{"compound": "monoclinic Br2 Cl1 H1 K4", "space_group": "#10", "system": "O on the Cl site (OCl), sublattice concentration 1/4", "method": "HISS", "calculated gap between filled and empty levels [eV]": 3.356, "net spin moment of the cell [μB]": 1}
{"compound": "monoclinic Mo1 S5 Te3 W3", "space_group": "#8", "system": "neutral W monovacancy (VW) (site 3 of 3), 24-atom supercell", "method": "r2SCAN+D3(BJ)-ATM", "calculated gap between filled and empty levels [eV]": 0.131}
{"compound": "Sc3BSn", "space_group": "R-3m", "system": "Pb substituting for Sn, 1 in 7", "method": "HSE06", "calculated gap between filled and empty levels [eV]": 0.000}
{"compound": "chalcopyrite ZnSiAs2", "system": "Co on the Si site (CoSi), sublattice concentration 1/10", "method": "B3PW91", "calculated gap between filled and empty levels [eV]": 0.000, "net spin moment of the cell [μB]": 1, "largest spin moment on one atom [μB]": 1.827}
{"compound": "CdSiP2 chalcopyrite", "system": "Sb on the Cd site (SbCd), sublattice concentration 1/8", "method": "PBEsol", "calculated gap between filled and empty levels [eV]": 0.000}
{"compound": "tetragonal As2 In7 P2 Sb3", "space_group": "#119", "system": "S on the Sb site (SSb) (site 1 of 2), sublattice concentration 1/6", "method": "r²SCAN", "calculated gap between filled and empty levels [eV]": 0.000}
{"compound": "orthorhombic Cd1 Pb3 Se1 Te3", "space_group": "#47", "system": "Ga on the Cd site (GaCd), sublattice concentration 1/4", "method": "r²SCAN", "calculated gap between filled and empty levels [eV]": 0.000}
{"compound": "tetragonal Be1 N2 O1 Sr3", "space_group": "#123", "system": "neutral Be monovacancy (VBe), 28-atom supercell", "method": "HSE06", "calculated gap between filled and empty levels [eV]": 0.670, "net spin moment of the cell [μB]": 2, "largest spin moment on one atom [μB]": 0.550}
{"compound": "orthorhombic Ge2 Si1 Sn1", "space_group": "#38", "system": "neutral Sn monovacancy (VSn) (next to 4 Ge), 32-atom supercell", "method": "r²SCAN", "remark": "doubtful: the cell, or its vacuum, may be too small for this result", "calculated gap between filled and empty levels [eV]": 0.000}
{"compound": "tetragonal SrHfO3", "space_group": "I4/mcm", "system": "Ru substituting for Hf, 1 in 6", "method": "B1WC", "calculated gap between filled and empty levels [eV]": 0.000, "net spin moment of the cell [μB]": 2, "largest spin moment on one atom [μB]": 1.481}
{"compound": "RbH2OF", "space_group": "Pnma", "system": "Se substituting for F, 1 in 8", "method": "DD-RSH-CAM", "calculated gap between filled and empty levels [eV]": 4.982, "net spin moment of the cell [μB]": 1, "largest spin moment on one atom [μB]": 0.552}
{"compound": "α-V2O5", "system": "H on the O site (H_O) (1-fold site), doped with 5% hydrogen", "method": "HISS", "calculated gap between filled and empty levels [eV]": 3.272, "net spin moment of the cell [μB]": 1, "largest spin moment on one atom [μB]": 0.762}
{"compound": "monoclinic La3 N1 P1 Sb1", "space_group": "#11", "system": "Y on the La site (YLa) (16-fold site), sublattice concentration 1/12", "method": "HSE06", "calculated gap between filled and empty levels [eV]": 0.000}
{"compound": "two-layer pseudowollastonite (CaSiO3)", "space_group": "#15", "system": "Bi on the Si site (BiSi) (site 1 of 2), sublattice concentration 1/6", "method": "HSE06", "calculated gap between filled and empty levels [eV]": 2.432, "net spin moment of the cell [μB]": 1, "largest spin moment on one atom [μB]": 0.394}
{"compound": "AlBr4", "space_group": "P-1", "system": "neutral Li interstitial, 30-atom cell", "method": "PBE0-1/3", "calculated gap between filled and empty levels [eV]": 3.391, "net spin moment of the cell [μB]": 1, "largest spin moment on one atom [μB]": 0.378}
{"compound": "monoclinic Al3 Ga5 P8", "space_group": "#8", "system": "Ge on the P site (GeP) (site 4 of 8), sublattice concentration 1/16", "method": "HSE06", "calculated gap between filled and empty levels [eV]": 0.000}
{"compound": "CaGeO3 perovskite", "space_group": "Pnma", "system": "Sn substituting for Ca, 1 in 8", "method": "HISS+SOC", "calculated gap between filled and empty levels [eV]": 2.651}
{"compound": "orthorhombic Cu1 O3 Si1", "space_group": "#51", "method": "HSE06+D3(BJ)", "remark": "not the ground state", "calculated gap between filled and empty levels [eV]": 3.826, "largest spin moment on one atom [μB]": 0.777}
{"compound": "monoclinic Al1 Ga4 In3 Sb8", "space_group": "#6", "system": "Pb on the In site (PbIn) (site 1 of 3), sublattice concentration 1/6", "method": "WC", "calculated gap between filled and empty levels [eV]": 0.000}
{"compound": "half-Heusler TiPtGe", "space_group": "F-43m", "system": "Rh substituting for Ti, 1 in 8", "method": "r2SCAN+SOC", "remark": "doubtful: the moment doesn't fit the electron count, so bands are partly filled on this k-mesh", "calculated gap between filled and empty levels [eV]": 0.000}
{"compound": "monoclinic Al1 O6 Sc3", "space_group": "#12", "system": "Ti on the Sc site (TiSc) (5-fold site), sublattice concentration 1/12", "method": "r2SCAN+D3(BJ)-ATM", "calculated gap between filled and empty levels [eV]": 1.218}
{"compound": "Chevrel-phase Mo3Te4", "method": "HSE12s", "remark": "doubtful", "calculated gap between filled and empty levels [eV]": 0.112}
{"compound": "tetragonal Cl6 Mn1 Na1 Tl2", "space_group": "#87", "method": "r2SCAN50", "calculated gap between filled and empty levels [eV]": 4.116, "largest spin moment on one atom [μB]": 3.979}
{"compound": "trigonal Ru1 Zn2 Zr3", "space_group": "#164", "method": "vdW-DF2", "calculated gap between filled and empty levels [eV]": 0.000}
{"compound": "orthorhombic As1 S1 Y1", "space_group": "#62", "system": "P on the S site (PS), sublattice concentration 1/16", "method": "HSE06", "remark": "doubtful: a hybrid seldom loses a moment, so this one has probably kept a false state from its start", "calculated gap between filled and empty levels [eV]": 0.000, "net spin moment of the cell [μB]": 0.000, "largest spin moment on one atom [μB]": 0.003}
{"compound": "InGa3N2As2", "space_group": "R3m", "system": "P substituting for N (next to 3 Ga and 1 In), 1 in 8", "method": "SCAN+rVV10", "calculated gap between filled and empty levels [eV]": 0.000}
{"compound": "rhombohedral Bi2 Se6 Sr3", "space_group": "#166", "system": "Ge on the Bi site (GeBi), sublattice concentration 1/6", "method": "HSE06+D3(BJ)", "calculated gap between filled and empty levels [eV]": 0.701, "net spin moment of the cell [μB]": 1, "largest spin moment on one atom [μB]": 0.219}
{"compound": "Cs2NiP2S6", "space_group": "P21/c", "system": "Ba substituting for Cs, 1 in 8", "method": "HSE06", "calculated gap between filled and empty levels [eV]": 1.729, "net spin moment of the cell [μB]": 7, "largest spin moment on one atom [μB]": 1.596}
{"compound": "tetragonal Al1 Ga3 In2 Sb6", "space_group": "#115", "method": "BEEF-vdW", "calculated gap between filled and empty levels [eV]": 0.000}
{"compound": "orthorhombic Fr2 Ge1 P2", "space_group": "#72", "system": "Nb on the Ge site (NbGe), doped with 10% niobium", "method": "r²SCAN", "calculated gap between filled and empty levels [eV]": 0.613}
{"compound": "orthorhombic Ge6 Si1 Sn1", "space_group": "#38", "system": "neutral Si on the Ge site (SiGe) (site 2 of 4), 32-atom supercell", "method": "B3PW91", "calculated gap between filled and empty levels [eV]": 0.078}
{"compound": "tetragonal As2 Ga3 Sb1", "space_group": "#115", "system": "Te on the Sb site (TeSb), sublattice concentration 1/4", "method": "LDA", "calculated gap between filled and empty levels [eV]": 0.000}